crystal, symmetry, theory, remark, maximum atomic magnetic moment μ_max [μ_B], magnetisation μ_0M [T], Fermi-level spin polarization magnitude [%], ferromagnetic stabilization energy relative to the lowest competing magnetic order [meV per magnetic atom]
CoGaSb2, Cmcm, r2SCAN+rVV10, the magnetic order is undecided, 1.01, 0.12, 25, 2